Simulation summary

Within HSE06, Sr3Ga4O9 (P-1) is found to have a theoretical Eg^dir of 4.73 eV, a theoretical density of 4.67 g/cc and a signed distance to the hull of all other phases (positive above) of -15 meV atom⁻¹.

orthorhombic GeS₂F₁₂ (Pnnm, orthorhombic) was studied in r²SCAN+rVV10, where its net magnetic moment μ equals 0.00 μB per atom.

Within r²SCAN, Pm3Au5 (Cmcm) is found to have a theoretical density of 12.61 g/cc, a signed distance to the hull of all other phases (positive above) of 40 meV atom⁻¹ and a DOS(EF) of 0.62 per eV per atom.

tetragonal LaCoGeN (P4/nmm, tetragonal) was studied in r²SCAN, where its shear modulus μ equals 32 GPa and its modulus of elasticity in tension equals 81 GPa.

Within r²SCAN+rVV10, the (0001) surface of Bi3SbTe6 (R3m) is found to have a surface energy γ of 0.16 J/m².

In the lab, Na3Sb (P63/mmc) shows a band gap of 1.1 eV (α), a band gap of 1.1 eV (hexagonal, n-type photocathode) and a density of 2.67 g/cm³ (hexagonal, calculated density). Within r²SCANh, hexagonal Na3Sb (P63/mmc) is found to have a theoretical Eg^dir of 1.34 eV, a theoretical band gap including spin-orbit coupling of 1.16 eV, a theoretical density of 2.72 g/cc and a signed distance to the hull of all other phases (positive above) of -100 meV atom⁻¹.

rocksaline MgMoN₂ was studied in r²SCAN, where its formation energy of the most stable exchange antisite pair equals 5.75 eV.

Within the study of adsorption in BEEF-vdW (on RPBE's structures), the (010) surface of C49 TiSi2 (Cmcm) is found to have a BEEF-vdW ensemble uncertainty in the H adsorption energy of 0.15 eV, a BEEF-vdW ensemble spread in ΔE_ads(OH) of 0.21 eV and a Bayesian error estimate (BEEF-vdW) for the difference in hydrogen and OH adsorption energies of 0.10 eV.

tetragonal ordered BeGe₀.₅Si₀.₅As₂ (I4̄, tetragonal) was studied in r²SCAN+rVV10, where its net magnetic moment μ equals 0.00 μB per atom.

monoclinic Nd₂ZnPtO₆ (P2₁/c, monoclinic) was studied in HSE06, where its volume equals 12.3 Å3/atom.

monoclinic LiBa₁₆Cu₃₁O₃₂ (101̄) (C2/m, monoclinic) was studied in r²SCAN (remark: may be polar), where its surface energy γ equals 0.84 J/m².

Within r²SCAN, orthorhombic ScRhSb (101) (Pnma, orthorhombic) is found to have a workfunction of 3.75 eV.

Within the study of doping limits (r²SCAN, against HSE06's band edges), cubic BiIrSe (P2₁3, cubic) is found to have an E_pin(p-type) − E_VBM of -0.37 eV and an n-type doping limit below the conduction band minimum of -0.23 eV.

Within HSE06, Cs12FeIr3F28 (Immm) (remark: the magnetic order is undecided) is found to have a maximum local magnetic moment of 4.12 Bohr magnetons, a magnetization of 0.01 T and a ferromagnetic stabilization energy relative to the lowest competing magnetic order of 0.0 meV per magnetic atom.

orthorhombic IrAl₂ (101) (Pnma, orthorhombic) was studied in r²SCAN, where its surface energy γ equals 1.66 J/m².

hexagonal LuAlO₃ (lutetium orthoaluminate) (P6₃cm, hexagonal) was studied in r²SCAN, where its net magnetic moment μ equals 0.00 μB per atom.